Simulation summary

Formula & Symmetry & Case & Functional & Remark & Result \\
\hline
Ti$_{2}$MoAu & P4/mmm & - & mBEEF & - & density of states within about 0.2 eV of the Fermi energy 0.764 states/eV per atom; mean Fermi speed 3.590 10⁵ m/s \\
MoRuGe & P$\bar{6}$m2 & (11$\bar{2}$0) slab, 6.3 Å thick film & PBEsol & - & density of states within about 0.2 eV of the Fermi energy 0.907 states/eV per atom \\
ScPdGa & Pnma & (001) slab, 3.7 Å thick film & r²SCAN+SOC & - & density of states within about 0.2 eV of the Fermi energy 1.137 states/eV per atom \\
LaZn$_{3}$Si & I4mm & - & r2SCAN & - & density of states within about 0.2 eV of the Fermi energy 0.258 states/eV per atom \\
Hf$_{2}$NiC & Cmcm & (001) slab, 5.1 Å thick film & PBEsol & - & density of states within about 0.2 eV of the Fermi energy 0.695 states/eV per atom \\
Zr$_{3}$InC & C2/m & (100) slab, 9.7 Å thick film & SG4 & - & density of states within about 0.2 eV of the Fermi energy 0.837 states/eV per atom \\
HfZrCN & I$\bar{4}$m2 & - & OFR2 & - & density of states within about 0.2 eV of the Fermi energy 0.232 states/eV per atom \\
Zr$_{3}$Ti$_{2}$N$_{5}$ & I4/mmm & - & LDA & - & density of states within about 0.2 eV of the Fermi energy 0.400 states/eV per atom \\
Sr$_{2}$Ir$_{2}$CuSi$_{3}$ & Amm2 & - & r²SCAN+SOC & - & density of states within about 0.2 eV of the Fermi energy 0.418 states/eV per atom \\
TaNi$_{5}$ & C2/m & (100) slab, 11.4 Å thick film & optB88-vdW & - & density of states within about 0.2 eV of the Fermi energy 0.964 states/eV per atom \\
ZrIrCuAl & F$\bar{4}$3m & (110) slab, 8.9 Å thick film & MS1 & - & density of states within about 0.2 eV of the Fermi energy 0.574 states/eV per atom \\
Zr2Ti3Ge4 & P21/c & (100) surface, 13.0 Å film & PBEsol & - & density of states within about 0.2 eV of the Fermi energy 0.751 states/eV per atom \\
Hf$_{2}$PdGe$_{2}$ & P4/mbm & - & optB88-vdW & - & density of states within about 0.2 eV of the Fermi energy 0.410 states/eV per atom \\
Ti$_{2}$NbCN$_{2}$ & I4mm & - & WC & - & density of states within about 0.2 eV of the Fermi energy 0.320 states/eV per atom \\
aluminum & R$\bar{3}$m & (10$\bar{1}$1) slab, 12.2 Å thick film & r2SCAN & - & density of states within about 0.2 eV of the Fermi energy 0.409 states/eV per atom \\
Sr$_{2}$TcO$_{4}$ & I4/mmm & (001) slab, 6.4 Å thick film & r2SCAN & - & density of states within about 0.2 eV of the Fermi energy 0.343 states/eV per atom \\
TiPdAu$_{2}$ & Pmmn & - & WC & - & density of states within about 0.2 eV of the Fermi energy 0.624 states/eV per atom \\
Ta$_{2}$NbW$_{5}$ & I4/mmm & - & PBEsol & - & density of states within about 0.2 eV of the Fermi energy 0.433 states/eV per atom; VRH shear modulus G 117.9 GPa; Young's modulus E in the Hill approximation 309.7 GPa; elastic stiffness c11 425.9 GPa; elastic stiffness c12 214.7 GPa; elastic stiffness c13 189.2 GPa \\
SrIr$_{2}$Ge$_{2}$ & I4/mmm & - & HSE06 & - & density of states within about 0.2 eV of the Fermi energy 0.203 states/eV per atom \\
TiPtGa & P6$_{3}$/mmc & (11$\bar{2}$0) slab, 4.4 Å thick film & TM & - & density of states within about 0.2 eV of the Fermi energy 0.943 states/eV per atom \\
TiAuAl & I4mm & (100) slab, 8.8 Å thick film & v2-sregTM & - & density of states within about 0.2 eV of the Fermi energy 0.787 states/eV per atom \\
Pt$_{2}$AuGa$_{2}$ & P4/mbm & (100) slab, 3.7 Å thick film & MS-B86bl & - & density of states within about 0.2 eV of the Fermi energy 0.428 states/eV per atom \\
Y$_{2}$Ni$_{2}$Sn & P4/mbm & (100) slab, 7.3 Å thick film & r2SCAN & - & density of states within about 0.2 eV of the Fermi energy 0.670 states/eV per atom \\
Ni7Cu3 & C2/m & (110) surface, 10.1 Å film & r2SCAN & - & density of states within about 0.2 eV of the Fermi energy 0.889 states/eV per atom; spin polarization around the Fermi energy -61.86 %; largest atomic spin magnetic moment 0.844 μB \\
B20 NiSi & P213 & - & r2SCAN & - & density of states within about 0.2 eV of the Fermi energy 0.311 states/eV per atom \\
TaPt5 & Cmmm & (100) surface, 9.8 Å film & r2SCAN & - & density of states within about 0.2 eV of the Fermi energy 0.745 states/eV per atom \\
NpPd2Ge2 & I4/mmm & (100) surface, 8.2 Å film & HISS & doubtful & density of states within about 0.2 eV of the Fermi energy 0.487 states/eV per atom \\
Hf$_{5}$Ru$_{4}$Co & P4/mmm & (101) slab, 9.4 Å thick film & r2SCAN & - & density of states within about 0.2 eV of the Fermi energy 0.401 states/eV per atom \\
Ca2MgPd2 & Immm & (100) surface, 6.5 Å film & r2SCAN & - & density of states within about 0.2 eV of the Fermi energy 0.447 states/eV per atom \\
Mg$_{4}$Rh$_{2}$Ag$_{3}$ & P$\bar{3}$m1 & (10$\bar{1}$0) slab, 7.7 Å thick film & PBEsol & - & density of states within about 0.2 eV of the Fermi energy 0.441 states/eV per atom \\
TiV$_{2}$WN$_{2}$ & Imm2 & - & HSE12 & - & density of states within about 0.2 eV of the Fermi energy 0.393 states/eV per atom \\
Ag$_{2}$In & - & (001)-oriented film, t$_{film}$ ≈ 12 Å, surface ∥ parent {0001}_hex & BEEF-vdW & - & density of states within about 0.2 eV of the Fermi energy 0.295 states/eV per atom \\